Computed values

Crystal & System & Theory & Remark & E$_{TS}$ − E(separately adsorbed products) [eV] & E$_{TS}$ − E(gas-phase reactant) [eV] \\
\hline
bond-breaking step SiH$_4$* → SiH$_3$* + H* on chlorine-precovered molybdenum (110), 5.3 Cl nm⁻² & supercell area of 1.12 nm² & RPBE//rev-vdW-DF2 & the layer rearranges into a higher form than its reference, and a lower one may exist & 0.57 & -0.79 \\
H$_2$* → 2 H* on EtCp-precovered Ru(0001) (1.3 EtCp/nm²) & supercell area of 1.59 nm² & r2SCAN+rVV10//rev-vdW-DF2 & the same calculation in rev-vdW-DF2 missed its lab check on clean surfaces' barriers & 0.79 & -0.64 \\